r²SCAN with semicore states run on a-In-Zn-O (cation ratio In:Zn = 1:3), Zn atom (bonded to 5 O at 2.06 to 2.14 Å), pristine structure from quench run 4 (remark: such values missed their lab check; a learned potential made the glass) finished: ⁶⁷Zn NMR quadrupolar coupling parameter C_Q = 15.0 MHz
LAK on r²SCAN geometries run on low-density a-InGaZnO4 model with ρ = 5.24 g·cm⁻³, Zn atom (bonded to 4 O; 2.69 Å from the defect) at interstitial H (charge +1; as a hydroxyl; nearest metals Ga at 2.4 Å, Zn at 2.7 Å, Zn at 2.9 Å, Zn at 2.9 Å and Ga at 3.1 Å) (remark: such values missed their lab check; a learned potential made the glass) finished: ⁶⁷Zn NMR quadrupolar coupling parameter C_Q = 30.9 MHz
HSE06 on r²SCAN geometries run on amorphous Ga-Zn oxide (Ga:Zn = 1:5), Zn atom (bonded to 4 O; 3.85 Å from the defect) at an O vacancy holding one H (charge -1; as H on metal; the missing O was bonded to 4 Zn; nearest metals Zn at 1.4 Å, Zn at 1.6 Å, Zn at 1.8 Å, Zn at 2.2 Å and Zn at 3.6 Å) (remark: such values missed their lab check; a learned potential made the glass; metals trap two of the electrons, and in HSE06 such forms are almost never as stable as charge +1; the sign means little, as η is near 1) finished: ⁶⁷Zn NMR quadrupolar coupling parameter C_Q = -35.8 MHz
HSE06 on r²SCAN geometries run on amorphous In-Zn oxide (In:Zn = 1:1), Zn atom (bonded to 4 O at 1.91 to 2.06 Å), defect-free, quenched sample 4 (remark: such values missed their lab check; a learned potential made the glass) finished: ⁶⁷Zn NMR quadrupolar coupling parameter C_Q = 22.7 MHz
HSE06 on r²SCAN geometries run on amorphous In-Ga-Zn oxide (In:Ga:Zn = 2:1:1), Zn atom (bonded to 4 O; 3.49 Å from the defect) at an O vacancy (charge +2; the missing O was bonded to 2 Ga and 1 Zn; nearest metals Zn at 2.0 Å, Ga at 2.2 Å, Ga at 2.3 Å, Ga at 2.5 Å and Ga at 3.3 Å) (remark: such values missed their lab check; a learned potential made the glass) finished: ⁶⁷Zn NMR quadrupolar coupling parameter C_Q = 5.8 MHz
LAK on r²SCAN geometries run on amorphous indium gallium zinc oxide with an atomic ratio of In:Ga:Zn = 1:1:4, Zn atom (bonded to 4 O at 1.88 to 2.04 Å), pristine structure from quench run 2 (remark: such values missed their lab check; a learned potential made the glass) finished: ⁶⁷Zn NMR quadrupolar coupling parameter C_Q = 32.5 MHz